Simulation summary

1. Sn at the (10-11)[1-210] symmetric tilt grain boundary in hcp Ru, substituting for Ru, 7.6 solute atoms per nm²: PBEsol + Landauer transport (remark: the same calculation in r2SCAN missed its lab check on pure metals' clean boundaries; may not be converged) solute-induced increase in specific grain boundary resistance 0.975 fΩ m², specific resistance 1.26 fΩ m², average probability of electron reflection 67.1 %, Landauer–Büttiker conductance per unit area 0.5328 ×10¹⁵ S/m²
2. GeSi<sub>3</sub> (P-4m2), Pt<sub>Ge</sub>, an ordered alloy, with the pure elements as reservoirs: HSE06 hybrid DFT (remark: a hybrid suits this metal reservoir poorly; not checked against measurements) defect formation energy at mid-gap 0.21 eV, equilibrium charge state for a mid-gap Fermi level 0.00 e, E<sub>f</sub>(q = +1, E<sub>F</sub> = E<sub>VBM</sub>) 0.07 eV, E<sub>f</sub>(q = 0, E<sub>F</sub> = E<sub>VBM</sub>) 0.21 eV, E<sub>f</sub>(q = -1, E<sub>F</sub> = E<sub>VBM</sub>) 1.05 eV